When a Pbcn ZrO$_2$ (111) slab in vacuum (5 cation layers) (bare slab, lateral cell dimensions optimized, areas based on the original cut, indices in the 5.0 × 5.6 × 5.2 Å basis) is calculated with r2SCAN+rVV10 (remark: not checked against measurements), the energy of the crystal that it was cut from relative to the bulk monoclinic (P21/c) phase is 142.5 meV per cation.
When an unsupported 8-cation-layer HfO$_2$ (100) slab cleaved from the tetragonal P42/nmc phase (Miller indices refer to a 3.6 × 3.6 × 5.2 Å cell, 2 O per 37 Å² cell on each surface replaced by 2 F each) is calculated with LDA on r2SCAN+rVV10 geometries (remark: not checked against measurements), the energy of the crystal that it was cut from relative to the bulk monoclinic (P21/c) phase is 114.6 meV per cation.
We ran r2SCAN+rVV10 on a free-standing (111) film of 5 cation layers cut from polar orthorhombic (Pca21) Hf0.5Zr0.5O2 (polar axis c, Hf and Zr in alternate planes, with 2 H2O taken up on each face per 45 Å² cell) (remark: not checked against measurements) and found that its energy of the crystal that it was cut from relative to the bulk monoclinic (P21/c) phase is 38.7 meV per cation.